First-principles data

We ran HSE06 on W on Hf's site next to a vacancy of Hf in HfZrO4 (Pc) (an ordered alloy, in its lowest form at each charge) (remark: not checked against measurements) and found that its ε(2-/3-) − Ev is 3.78 eV.
When F on C's site in C (Fd-3m) (in its lowest form at each charge) is calculated with HSE06, the ΔEf (q = -1, EF = E_VBM) at a hydrostatic volume change ΔV/V0 = -1.5% is 318 meV, the ΔEf (q = -1, EF = E_VBM) at a hydrostatic volume change ΔV/V0 = +1.5% is -315 meV, the change in defect formation energy at -2% biaxial strain in the (001) plane, most favorable orientation, charge state -1, Fermi level at the VBM is 547 meV, the change in defect formation energy at +2% biaxial strain in the (001) plane, most favorable orientation, charge state -1, Fermi level at the VBM is -1037 meV, the strain-induced shift in formation energy for the lowest-energy defect orientation, uniaxial stress along [110], -1% strain, q = -1, EF = E_VBM is 68 meV and the strain-induced shift in formation energy for the lowest-energy defect orientation, uniaxial stress along [110], +1% strain, q = -1, EF = E_VBM is -304 meV.
We ran rev-vdW-DF2 on the reaction CH3C(C)C(C)CH2* + O* → CH3C(C)C(C)CH* + OH* on the Ru(10-11) surface (remark: not checked against measurements) and found that its reaction energy for separately adsorbed reactants and products is 0.60 eV.
When the band of the C-C stretch of CH3 bonded to C (mixed with the rock of CH3 bonded to C; one mode per cell) at the reacting site after the step AsH2C(CH3)3(g) → AsHC(CH3)3* + H* (at two bonded surface atoms (bare Al and bare As)) on clean AlAs(110) (1.4 nm² cell) is calculated with PBEsol (remark: the product may have lower forms), the harmonic wavenumber is 813 cm-1.
We ran ωB97M-V//ωB97X-D3(BJ) on the gas-phase dissociation Hnacnac⁺ → CH3NC(CH3)CHC(CH3)NH + CH3⁺ (parent molecule: N,N'-dimethyl-2,4-pentanediimine (enamine)) (remark: not checked against measurements) and found that its dissociation energy D_0 is 6.01 eV.
When a surface N atom (bonded to 4 Ta, and to C of the adsorbate; 0.3 Å above the adsorbate-free surface's top heavy atom) beside intact adsorbed HCOOH on adsorbate-free cubic-phase TaN(100) with structural distortion (θ = 0.65 nm⁻²) is calculated with r²SCAN ΔSCF on r²SCAN+rVV10 geometries (remark: its lab check passed, but had no case like this; the thin slab distorts; the surface is metastable, as it has a lower form; the slab is probably too thin, so it may be 0.4 eV off; at best metastable, as a reacted form is lower), the N 1s core-level binding energy relative to EF (calibrated against one experimental peak) is 398.31 eV, the N 1s core-level shift with respect to the substrate line is -0.11 eV, the initial-state part of BE(N 1s) − BE(substrate N 1s) is -0.48 eV and the N 1s final-state shift vs. the substrate line is 0.37 eV.
When a fluorine dopant on a carbon site neighboring a nitrogen dopant on a carbon site (F_C–N_C) in 4H-SiC (4H polytype, charge +1, spin 1/2, on the hexagonal site of C and the quasi-cubic site of C, about C1 symmetry, nucleus: Si with 3 C at 1.86 to 1.90 Å, with the most spin) is calculated with PBEsol on HSE06 geometries (remark: this charge is never the stable one; the isotropic part lacks core polarization), the ²⁹Si a_iso is -316 MHz and the ²⁹Si anisotropic hyperfine parameter b (with A∥ = a + 2b) is -44.5 MHz.
When the gas-phase reaction Hf(MeCp)(OtBu)3 → Hf(MeCp)(OH)(OtBu)2 + Me2C=CH2 is calculated with ωB97M-V//PBE0-D3(BJ) (remark: not checked against measurements), the molar enthalpy of reaction, Δ_rH_m, at 298 K is 76.1 kJ/mol, the reaction Gibbs energy, ΔrG, at T = 298 K and p = 1 bar is 21 kJ/mol, the reaction Gibbs energy, ΔrG, at T = 500 K and p = 1 bar is -19 kJ/mol and the reaction Gibbs energy, ΔrG, at T = 700 K and p = 1 bar is -60 kJ/mol.
When the reaction SiH3Cl(g) → SiH3* + Cl* (dissociative adsorption) at the two atoms of one dimer (bare Si and bare Si) on H-terminated Si(001)-(2×1) except at the reaction site (in-plane supercell area 2.36 nm²) is calculated with transition-state theory on rev-vdW-DF2//r²SCAN+rVV10 (remark: r2SCAN+rVV10 missed its lab check on barriers), the log10 of the rate constant in s⁻¹ from the adsorbed state at 800 °C is 11.5 and the log10 of the rate constant in s⁻¹ from the adsorbed state at 1000 °C is 11.7.
We ran ωB97M-V/C-PCM//B3LYP-D4 on breaking of the Si–O bond in the SiO2 model compound Si(OSiH3)3-OH by HF combined with HCl under aqueous conditions (3 additional explicit water molecules, 1 M preassociated etchant, associative pathway) (remark: this method missed its lab check) and found that its relative Gibbs energy of transition state 5 (Si–O scission, 25 °C, separated reactants = 0) is 37.4 kJ/mol and its Gibbs free energy of the product complex relative to the separated reactants at 25 °C is 1.3 kJ/mol.
When randomly distributed C interstitials in WSi2 (I4/mmm) (12.2 defects per 100 lattice sites) is calculated with PBEsol (remark: the interstitials may not be on their most stable site; a cell changed shape, which a film might not allow), the density of states at the Fermi level is 0.23 states/(eV atom).
We ran r²SCAN on r²SCAN+rVV10 geometries on a C atom (in C7H6O; bonded to 3 C) of reacted benzaldehyde (inserted into a surface Si-O bond) on amorphous SiO2 with 4.1 OH per nm² (coverage 0.69 per nm²) (remark: one small patch, and a learned potential made the glass; the surface is metastable, as it has a lower form; other products may be lower) and found that its Q_Bader of C (ground state) is -0.07 e, its Bader charge of C with the core hole (hole charge included) is -1.22 e and its adsorbate's uptake of Bader electrons in response to core ionisation (overstates the charge transfer) is 0.14.
When freestanding monolayer 2H-MoS2 with NH at the S site is calculated with r²SCAN+rVV10, the stable charge state at midgap Fermi level is 0.00 e.
We ran harmonic transition-state theory on optB88-vdW//rev-vdW-DF2 on CH2CCHC(CH2)OH(ads) → CH2CCHC(CH2)O(ads) + H(ads) on the Mo(111) surface (remark: the same calculation in rev-vdW-DF2 missed its lab check on barriers) and found that its log10 k_fwd (s⁻¹) at 200 °C is 12.7, its log10 k_fwd (s⁻¹) at 300 °C is 12.8, its log10 k_fwd (s⁻¹) at 400 °C is 12.9, its lg(k_rev/s⁻¹) at 300 °C, site-normalised, unit coverages is -0.2 and its log10 of the reactive uptake coefficient per gas-surface collision at T = 300 °C is 0.0.
We ran ωB97X-D3(BJ) on gaseous GeH2(iBu)⁺ (singlet, cation of: dihydrido(isobutyl)germanium) and found that its distance between the central Ge atom and a coordinating H atom is 1.524 Å, its distance between the central Ge atom and a coordinating C atom is 1.914 Å, its θ_min(C–Ge–H) is 120 deg, its maximum bond angle θ(C-Ge-H) is 124 deg and its angle between two Ge–H bonds is 116 deg.
We ran PBEsol (partly with r²SCAN force constants) + T-matrix and Boltzmann transport on interstitial hydrogen (H_i) in GaN (charge state +1, free-carrier scattering neglected, defect concentration 1 × 10²⁰ cm⁻³, T = 300 K, RTA) (remark: the same calculation in r2SCAN missed its lab check on dopants that give free carriers; the defect's scattering is probably a little low; rough, as an atom is too loosely held to be harmonic) and found that its frequency below which phonons carry 50% of the heat is 3.4 THz and its phonon MFP Λ at κ_cum/κL = 50% is 170 nm.
When a Pt self-adatom on Pt(111) in the presence of 0.25 ML O is calculated with RPBE (remark: not checked against measurements; the adatom is metastable, as it's lower once it enters or rearranges the surface; the added element's arrangement is assumed), the surface migration energy by the hopping mechanism, easiest direction is 0.747 eV.
We ran r²SCAN + dilute-defect thermodynamics on CuAl (C2/m) (0.2 at.% Al-rich, unit cell with β = 125°) (remark: this method missed its lab check on diffusion in compounds) and found that its Q_eff (E_f + Em) for diffusion via Al vacancies, ∥ a, 300 °C is 2.24 eV, its Q_eff (E_f + Em) for diffusion via Cu vacancies, ∥ a, 300 °C is 1.62 eV, its effective activation energy for Al interstitial-mediated diffusion along the a axis at 300 °C (formation + migration) is 1.91 eV and its effective activation energy for Cu interstitial-mediated diffusion along the a axis at 300 °C (formation + migration) is 2.36 eV.
We ran transition-state theory on PBE0-D3(BJ) on the gas-phase reaction TeHEt → Te + C2H6 (remark: not checked against measurements; the products need a change of spin) and found that its log10[k∞(200 °C)/s⁻¹] is -4.4, its log10[k∞(300 °C)/s⁻¹] is -1.4 and its log10[k∞(400 °C)/s⁻¹] is 0.8.
When the dissociation of adsorbed SiH3SiH2SiH2 into adsorbed SiH3SiH2 and SiH2 on the Si-terminated CoSi2(111) surface is calculated with rev-vdW-DF2, the Si–Si separation in the transition state of the bond undergoing scission is 2.60 Å, the ν_imag of the transition state (magnitude, slab frozen) is 89 cm-1, the net adsorbate charge at the transition state from Bader analysis is 0.12 e and the ΔZPE‡ (forward) is -0.01 eV.
When an ordered monolayer of the thiol C11H24S (R-SH → RS* + ½ H2, R = undecyl) on bare Cu(100) (5.26 molecules per nm², 2 per cell) is calculated with rev-vdW-DF2 (remark: this kind of calculation missed its lab check; without the metal adatoms that real thiolates bind; such changes were mostly too negative), the coating-induced work function change is -1.58 eV.
We ran scalar-relativistic MP2 on a single gas-phase pair of neutral Ge and Xe atoms (lowest state identified, atoms colliding head-on, vs. initial relative kinetic energy) (remark: not checked against measurements) and found that its minimum approach distance at an energy of 1 eV is 2.374 Å, its minimum approach distance at an energy of 3 eV is 2.117 Å, its minimum approach distance at an energy of 10 eV is 1.802 Å, its minimum approach distance at an energy of 30 eV is 1.501 Å, its minimum approach distance at an energy of 100 eV is 1.173 Å and its minimum approach distance at an energy of 300 eV is 0.911 Å.
We ran r2SCAN on Mg-substituted polar orthorhombic Hf0.5Zr0.5O2 with Mg on 6.25% of cation sites and 3.12% of the O sites vacant to compensate it (stress-free, one Hf15Zr15Mg2O62 SQS, monodomain, 1 = long axis, 3 = polarization direction with fluorite as the nonpolar reference) (remark: not checked against measurements) and found that its elastic stiffness C44 is 75 GPa, its elastic stiffness C55 is 74 GPa and its elastic stiffness C66 is 101 GPa.
When the reaction Ti(NH3)CpCl2* → Ti(HCl)(NH2)CpCl* on N/Ti-terminated TiN(100) is calculated with optB88-vdW//rev-vdW-DF2 (remark: this method puts whole depositions too far uphill; close to its periodic image, so may depend on the cell's size), the reaction energy for separately adsorbed reactants and products is 1.38 eV.
When CO2/Al3Sc(111) with mixed Al/Sc termination is calculated with r²SCAN+rVV10//rev-vdW-DF2 (remark: the same calculation in rev-vdW-DF2 missed its lab check), the adsorbate binding energy (negative = attractive) is -1.32 eV and the ΔEf (vs. H2O(g), CH4(g), H2(g)) is 1.00 eV.
We ran RPBE//rev-vdW-DF2 on the dissociation of adsorbed Al(CH3)F2 into adsorbed AlF2 and CH3 on the Al-terminated Al3Ta(110) surface and found that its reaction barrier measured from the adsorbed reactant is 0.97 eV and its saddle-point energy with respect to the gaseous reactant is -0.45 eV.
When a Pca21 ZrO2(001) capacitor with LaO-terminated LaNiO3(001) electrodes under short-circuit boundary conditions (8 cation planes thick, cubic perovskite LaNiO3 strained to fit the film, abrupt single-domain model, polarization counted from cubic fluorite) is calculated with r²SCAN+rVV10 (remark: not checked against measurements), the second in-plane principal strain ε2 of the electrode lattice-matched to the film (tension positive) is -5.7 % and the higher principal misfit strain in the electrode fitted to the film (+ tensile, − compressive) is -1.8 %.
When a C atom (bonded to 3 H and Al, and to Hf of the surface) of intact adsorbed AlMe3 on amorphous HfO2 surface at a coverage of 6.7 OH per nm² (θ = 0.84 nm⁻²) is calculated with HSE06 ΔSCF on r²SCAN+rVV10 geometries (remark: its lab check passed, but had no case like this; one small patch, and a learned potential made the glass; a bond of the surface opens), the C 1s binding energy (referenced to the vacuum level of the adsorbate-free surface, calibrated to one measured line) is 288.43 eV.
When Si at the Mo/SiO2 coincidence phase boundary, (110) plane of Mo against the O-terminated (0001) plane of α-quartz SiO2 (one impurity atom per 1.19 nm², near-coincidence match of 17:6 surface cells, in-plane rotation 4.7°, misfit accommodated by straining SiO2 -0.9% and -4.3%) is calculated with RPBE (remark: not checked against measurements; an idealized interface, with no sites tried inside the SiO2; the partner has distorted), the solute binding energy at the most stable site relative to a substitutional site in bulk Mo, negative if bound is -0.71 eV.
We ran rev-vdW-DF2 on ClF3 adsorbed on bare Rh(111) (coverage 1.01 per nm², reacted: split into Cl (on Rh) and 3 × F (on Rh), 3 Cl-F bonds opened) (remark: the same calculation in r2SCAN+rVV10 missed its lab check) and found that its reactive adsorption energy relative to the gas-phase molecule (negative = exothermic) is -7.48 eV.
We ran DD-RSH-CAM on a tantalum dopant on a beryllium site (Ta_Be) in wurtzite BeO (P6_3mc) (remark: not converged with the cell's size; spin-orbit coupling matters here, and is left out; less sure for a partly filled d or f shell; the host's gap may be too wide) and found that its ε(1-/3-) − Ev is 9.49 eV, its Ec − ε(1-/3-) is 2.19 eV, its ε(3-/4-) − Ev is 10.40 eV and its Ec − ε(3-/4-) is 1.27 eV.
When an O atom (neighbours Ga at 1.88 Å (which has 4 O), Zn at 1.94 Å (4 O), Ga at 2.07 Å (5 O)) in amorphous InGaZnO_x (In/Ga/Zn molar ratio 3/1/2) (defect-free, melt-quenched sample 4) is calculated with r2SCAN (remark: not checked against measurements; a learned potential made the glass), the initial-state O 1s core-level shift (CLS) from the mean O binding energy in the defect-free film is -0.07 eV.